[SevenNet-l3i5 (machine-learned potential)] CaPbCdO2Cl2 (Cm, No. 8): shear modulus (Hill average) = 13.91 GPa, Young's modulus (Hill average) = 36.77 GPa, Poisson's ratio (Hill average) = 0.322, longitudinal speed of sound in a polycrystal = 3.241 km/s, transverse speed of sound in a polycrystal = 1.660 km/s, elastic Debye temperature = 198.3 K
[DFT-PBEsol] Sr2MnSeO6 (I4/m, No. 87) (remark: not the ground state): shear modulus (Hill average) = 51.11 GPa, Young's modulus (Hill average) = 139.1 GPa, elastic constant C11 = 285.6 GPa, elastic constant C12 = 93.52 GPa, elastic constant C13 = 118.2 GPa, elastic constant C33 = 271.7 GPa
[Stillinger-Weber (force field)] ordered Cd0.25Zn0.75Te0.5Se0.5 (Amm2, No. 38): shear modulus (Hill average) = 28.22 GPa, Young's modulus (Hill average) = 73.79 GPa, highest zone-centre vibration of the computed cell = 308.1 cm⁻¹, Poisson's ratio (Hill average) = 0.307, longitudinal speed of sound in a polycrystal = 4.256 km/s, transverse speed of sound in a polycrystal = 2.245 km/s
[DFT-PBEsol] MgGa2GeN4 (Pmm2, No. 25): shear modulus (Hill average) = 89.34 GPa, Young's modulus (Hill average) = 227.0 GPa, Poisson's ratio (Hill average) = 0.270, longitudinal speed of sound in a polycrystal = 7.377 km/s, transverse speed of sound in a polycrystal = 4.138 km/s
[PET-OMat-S (machine-learned potential)] Sn4Ge7C (P3m1, No. 156): shear modulus (Hill average) = 20.66 GPa, Young's modulus (Hill average) = 54.12 GPa, elastic constant C11 = 68.30 GPa, elastic constant C12 = 33.86 GPa, elastic constant C13 = 32.07 GPa, elastic constant C33 = 98.87 GPa
[PET-MAD-S 1.6 (machine-learned potential)] Fr2ZnF5 (P4/mmm, No. 123): shear modulus (Hill average) = 20.62 GPa, Young's modulus (Hill average) = 52.60 GPa, elastic constant C11 = 64.69 GPa, elastic constant C12 = 15.66 GPa, elastic constant C13 = 28.68 GPa, elastic constant C33 = 83.41 GPa
[PET-OMAD-S (machine-learned potential)] Mg4Pt3AuSb4 (P-43m, No. 215): shear modulus (Hill average) = 35.48 GPa, Young's modulus (Hill average) = 93.92 GPa, highest zone-centre vibration of the computed cell = 244.0 cm⁻¹, energy of mixing from MgPtSb and MgAuSb in the F-43m structure = -10.81 meV/atom, Poisson's ratio (Hill average) = 0.324, longitudinal speed of sound in a polycrystal = 3.886 km/s
[Stillinger-Weber (force field)] Zn5S2Se2Te (I-4m2): shear modulus (Hill average) = 30.51 GPa, Young's modulus (Hill average) = 81.70 GPa, elastic constant C11 = 143.5 GPa, elastic constant C12 = 55.42 GPa, elastic constant C13 = 65.14 GPa, elastic constant C33 = 106.5 GPa
[MACE-MPA-0 (machine-learned potential)] Ca3InO (Pm-3m, No. 221): shear modulus (Hill average) = 27.07 GPa, Young's modulus (Hill average) = 68.72 GPa, elastic constant C11 = 64.85 GPa, elastic constant C12 = 42.09 GPa, elastic constant C44 = 47.73 GPa, Poisson's ratio (Hill average) = 0.269
[MACE-MPA-0 (machine-learned potential)] CaLaAuIn (F-43m): shear modulus (Hill average) = 18.95 GPa, Young's modulus (Hill average) = 50.64 GPa, elastic constant C11 = 73.56 GPa, elastic constant C12 = 40.52 GPa, elastic constant C44 = 20.76 GPa, Poisson's ratio (Hill average) = 0.336
[SevenNet-0 (machine-learned potential)] ordered ZnIn0.5Ga1.5O4 (R-3m, No. 166): shear modulus (Hill average) = 59.68 GPa, Young's modulus (Hill average) = 159.1 GPa, elastic constant C11 = 247.1 GPa, elastic constant C12 = 118.2 GPa, elastic constant C13 = 105.3 GPa, elastic constant C33 = 279.3 GPa
[PET-OMat-S (machine-learned potential)] CsNa2TlCl4 (P2/m, No. 10): shear modulus (Hill average) = 8.66 GPa, Young's modulus (Hill average) = 22.40 GPa, Poisson's ratio (Hill average) = 0.293, longitudinal speed of sound in a polycrystal = 2.879 km/s, transverse speed of sound in a polycrystal = 1.557 km/s, elastic Debye temperature = 165.6 K